Computed values

1. Al5N3O3 (Pmm2, No. 25): MACE-MPA-0 (machine-learned potential) V/N 11.6 Å³/atom